Calculated properties

LDA run on HfZn3Ga3 (space group R-3m), Ni substituting for Zn, 16.7% Ni finished: density of states within about 0.4 eV of the Fermi level = 0.473 states/eV per atom
PBEsol run on CaAg5F8 (space group I-4), C substituting for F (2-fold site), 1 in 16 finished: density of states within about 0.4 eV of the Fermi level = 0.276 states/eV per atom
optB88-vdW run on Bi3Te2S (space group P-3m1), W substituting for Bi (next to 3 S), 16.7% W (remark: doubtful: the moment doesn't fit the electron count, so bands are partly filled on this k-mesh) finished: net spin moment of the cell = 1.178 μB, largest spin moment on one atom = 1.096 μB
PBEsol run on RbHg2F5 (space group No. 71), neutral Hg vacancy (V(Hg)), 32-atom host supercell finished: net spin moment of the cell = 2 μB, largest spin moment on one atom = 0.280 μB